Formula & Symmetry & System & Method & Electron affinity (EA) [eV] & experimental value \\
\hline
Cd5S4Se & Imm2 & (100) surface, 4.2 Å film & HSE06@PBE & 3.6 & - \\
WTiO4 & P21/c & (001) surface, 4.9 Å film & DFT (PBEsol) & 4.4 & - \\
Ga2NP & P3m1 & (11-20) surface, 7.0 Å film & DFT (PBEsol) & 4.2 & - \\
w-BN & P6$_3$mc & (10$\bar{1}$0) surface plane, 11.0-Å-thick slab & HSEsol & 2.1 & BN (cubic, F-43m): electron affinity -0.3 eV \\
ZrTiO$_4$ & Pmma & (100) surface plane, 3.9-Å-thick slab & DFT (PBE) & 4.3 & - \\
In3GaSe3S & Pm & sheet, 2 layers & PBE+D3(BJ) & 4.6 & - \\
In$_2$AlAs$_2$Sb & Imm2 & (100) surface plane, 8.7-Å-thick slab & RPBE & 3.8 & - \\
InBr & - & sheet & BLYP & 2.5 & - \\